Calculated properties

Calculations on Sn3O2F2 in Cmc21, orthorhombic (light: sun, lifetime: 1, gap: HSE06, bands: semilocal) with HSE06, with r2SCAN's spin-orbit correction yield a calculated absorber band gap in the cell of 1.40 eV.